First-principles data

Within LAK on r²SCAN geometries, an In atom (bonded to 4 O and 1 H; to 5 O without the defect; 1.81 Å from the defect) at interstitial H (charge -1; as H on metal; nearest metals Zn at 1.7 Å, In at 1.8 Å, Zn at 2.9 Å, In at 3.2 Å and Ga at 3.3 Å) in low-density a-InGaZnO4 (ρ = 4.75 g/cm³) (remark: such values missed their lab check, which had only other elements; a learned potential made the glass; usually not the lowest form at this charge) is found to have a ¹¹⁵In nuclear quadrupole coupling constant (C_Q) of 233 MHz.